First-principles data

Crystal & System & Method & Remark & Result \\
\hline
Si(001)-(2×1) slab with the remaining surface sites passivated by hydrogen & band of the Ge-H stretch of GeH bonded to three Si (one mode per cell) at the reacting site before the step Br* + H* → HBr(g) (at neighbouring atoms of two dimers in one row (Ge-Br and Ge-H)), simulation cell of 2.4 nm² & DFT-PBEsol & not checked against measurements & infrared intensity per cell for polarization perpendicular to the surface 14 km/mol \\
OH-terminated α-cristobalite SiO$_2$(101) with 4.9 single Si-OH groups per nm² & band of the O-H stretch of weakly hydrogen-bonded OH bonded to Si (the lower in wavenumber of 2 such; 2 modes per cell) at the reacting site before the step O-SiMe3* + Si2Cl6 → O-Si(SiCl3)Cl2* + SiMe3Cl (earlier: SiMe3(NMe2) binds at O-H and loses NMe2 as HNMe2; SiCl3 = trichlorosilyl), simulation cell of 1.6 nm² & rev-vdW-DF2 & not checked against measurements & infrared intensity per cell for polarization perpendicular to the surface 28 km/mol \\
β-Si$_3$N$_4$(0001) with 6.0 NH$_2$/nm² and 6.0 NH/nm² & band of the antisymmetric Si-N stretch of N bonded to Hf and two Si (one mode per cell) at the reacting site after the step N-H* + N-HfCl3* → (N)2HfCl2* + HCl (earlier: HfCl4 binds at N-H and loses Cl as HCl), simulation cell of 1.5 nm² & rev-vdW-DF2 & not checked against measurements; the product may have lower forms & infrared intensity per cell for polarization perpendicular to the surface 48 km/mol \\
hydroxyl-terminated α-Al$_2$O$_3$(0001) (15.3 μ-OH/nm²) & band of the bend of OH bonded to two Al (mixed with the bend of OH bonded to two Al and Ti; the 2nd highest in wavenumber of 3 such; one mode per cell) at the reacting site after the step O-SiMe3* + TiCl4 → O-TiCl3* + SiMe3Cl (earlier: SiMe3(NMe2) binds at O-H and loses NMe2 as HNMe2), simulation cell of 1.4 nm² & DFT-PBEsol & not checked against measurements; the product may have lower forms; less sure, as it couples to atoms that were held; rough, from few k-points & sum of the two in-plane components of the infrared intensity per cell 410 km/mol \\
pristine W(110) slab & band of the C-H stretch of CH3 bonded to N (the higher in wavenumber of 2 such; 2 modes per cell) at the reacting site after the step SiMe3(NMe2) → SiMe3* + NMe2*, simulation cell of 1.1 nm² & r²SCAN+rVV10 & not checked against measurements; the product may have lower forms & infrared intensity per cell for polarization perpendicular to the surface 49 km/mol \\
pristine Ru(0001) slab & band of the C-C stretch of CH bonded to two C and Ru (mixed with the bend of CH bonded to two C and Ru; the 4th highest in wavenumber of 4 such; one mode per cell) at the reacting site after the step C5H5* → C5H4* + H* (earlier: Cp is adsorbed alone), simulation cell of 1.0 nm² & DFT-PBEsol & not checked against measurements; the product may have lower forms & infrared intensity per cell for polarization perpendicular to the surface 0.0 km/mol \\
hydroxyl-terminated monoclinic HfO$_2$($\bar{1}$11) with 2.3 terminal and 2.3 bridged OH per nm² & band of the O-H stretch of hydrogen-bonded OH bonded to two Hf (one mode per cell) at the reacting site after the step O-H* + ZrCl4 → O-ZrCl3* + HCl, simulation cell of 1.3 nm² & DFT-PBEsol & not checked against measurements; the product may have lower forms & infrared intensity per cell for polarization perpendicular to the surface 34 km/mol \\
InGaZnO$_4$ (amorphous, surface OH: 6.9 nm⁻²) & band of the In-O stretch of O bonded to Al, Ga and In (mixed with the bend of OH bonded to Al and In; one mode per cell) at the reacting site before the step O-H* + O-AlMe2* → (O)2AlMe* + CH4 (earlier: AlMe3 monomer binds at O-H and loses Me as CH4), simulation cell of 1.2 nm² & DFT-PBEsol & not checked against measurements; one small patch, and a learned potential made the glass; less sure, as it couples to atoms that were held & infrared intensity per cell for polarization perpendicular to the surface 0.0 km/mol \\